{"compound": "ordered ZnSe0.25S0.75", "space_group": "P-43m, #215", "system": "germanium atom occupying a zinc lattice site, ordered alloy, elemental reference states for all atomic chemical potentials", "method": "rev-vdW-DF2 with HSE06 band edges", "remark": "not checked against measurements", "formation energy with Fermi level in mid gap [eV]": 2.07, "most stable charge with Fermi level in mid gap [e]": 0.00}
{"compound": "ordered Ga0.75Al0.25P", "space_group": "P-43m, #215", "system": "manganese atom occupying a gallium lattice site, ordered alloy, elemental reference states for all atomic chemical potentials", "method": "r2SCAN with HSE06 band edges", "remark": "not checked against measurements", "formation energy with Fermi level in mid gap [eV]": 0.51, "most stable charge with Fermi level in mid gap [e]": -1}
{"compound": "rhombohedral NbLiO3", "space_group": "R3c, #161", "system": "gadolinium atom occupying a niobium lattice site, atoms exchanged with reservoirs of the pure elements", "method": "hybrid DFT (HSE06)", "remark": "a hybrid suits this metal reservoir poorly; the guest's 4f shell is frozen; not checked against measurements", "formation energy with Fermi level in mid gap [eV]": 1.60, "most stable charge with Fermi level in mid gap [e]": -2, "formation energy with Fermi level at valence band top (charge +4) [eV]": -2.03, "formation energy with Fermi level at valence band top (charge +2) [eV]": 0.88, "formation energy with Fermi level at valence band top (charge -2) [eV]": 6.74}
{"compound": "galena (PbS)", "space_group": "Fm-3m, #225", "system": "rhodium atom occupying a lead lattice site, atoms exchanged with reservoirs of the pure elements", "method": "rev-vdW-DF2 with HSE06 band edges", "remark": "not checked against measurements", "formation energy with Fermi level in mid gap [eV]": 1.92, "most stable charge with Fermi level in mid gap [e]": 1}
{"compound": "YAG (Y3Al5O12)", "space_group": "Ia-3d", "system": "Re on Al's site, on the 16a site with 6 O neighbours at a mean 1.92 Å, with the pure elements as reservoirs", "method": "hybrid DFT (HSE06)", "remark": "a hybrid suits this metal reservoir poorly; not checked against measurements", "formation energy with Fermi level in mid gap [eV]": 5.09, "most stable charge with Fermi level in mid gap [e]": 1, "formation energy with Fermi level at valence band top (charge +4) [eV]": -2.00, "formation energy with Fermi level at valence band top (charge +3) [eV]": -1.58, "formation energy with Fermi level at valence band top (charge +2) [eV]": -0.20, "formation energy with Fermi level at valence band top (charge +1) [eV]": 1.94}
{"compound": "BiSbTe3", "space_group": "P2/m, #10", "system": "tungsten atom occupying a bismuth lattice site, ordered alloy, elemental reference states for all atomic chemical potentials", "method": "hybrid DFT (HSE06)", "remark": "an unsure finite-size correction; a hybrid suits this metal reservoir poorly; not checked against measurements", "formation energy with Fermi level in mid gap [eV]": 1.61, "most stable charge with Fermi level in mid gap [e]": 0.00, "formation energy with Fermi level at valence band top (charge +2) [eV]": 1.54, "formation energy with Fermi level at valence band top (charge +1) [eV]": 1.57, "formation energy with Fermi level at valence band top (charge 0) [eV]": 1.61}
{"compound": "Al7BN8", "space_group": "Cm", "system": "interstitial Ru, an ordered alloy, with the pure elements as reservoirs", "method": "hybrid DFT (HSE06)", "remark": "a lower state may be missing; a hybrid suits this metal reservoir poorly; not checked against measurements", "formation energy with Fermi level in mid gap [eV]": 4.18, "most stable charge with Fermi level in mid gap [e]": 0.00, "formation energy with Fermi level at valence band top (charge +3) [eV]": -0.93, "formation energy with Fermi level at valence band top (charge +2) [eV]": -0.09, "formation energy with Fermi level at valence band top (charge 0) [eV]": 4.18, "formation energy with Fermi level at valence band top (charge -1) [eV]": 7.66}
{"compound": "GaAl3P4", "space_group": "P-43m", "system": "interstitial Ru, an ordered alloy, with the pure elements as reservoirs", "method": "hybrid DFT (HSE06)", "remark": "a lower state may be missing; a hybrid suits this metal reservoir poorly; not checked against measurements", "formation energy with Fermi level in mid gap [eV]": 1.89, "most stable charge with Fermi level in mid gap [e]": 1, "formation energy with Fermi level at valence band top (charge +2) [eV]": 0.01, "formation energy with Fermi level at valence band top (charge +1) [eV]": 0.74, "formation energy with Fermi level at valence band top (charge 0) [eV]": 2.04, "formation energy with Fermi level at valence band top (charge -2) [eV]": 6.30}